First-principles data

We ran r²SCAN+D3(BJ) on tetragonal ordered Mg0.5Zn0.25Cd0.25Te in I-4 (remark: doubtful: it includes the strain energy of another functional's geometry) and found that its formation enthalpy is -0.77 eV per atom. We ran r²SCAN on trigonal Cs2LiAlF6 in P-3m1 and found that its formation enthalpy is -3.46 eV per atom. When tetragonal PdCu2Al3 in P4/mmm is calculated with WC, the formation enthalpy is -0.41 eV per atom. When monoclinic BiSbSTe2 in Cm is calculated with rVV10, the formation enthalpy is -0.24 eV per atom.